Computed values

an adlayer of CH3 on Si-terminated Mo5Si3(110), 1.01 nm² cell; rev-vdW-DF2; work function (10.9 per nm²): 3.61 eV; mean Bader charge per adsorbate (10.9 per nm²): -0.60 e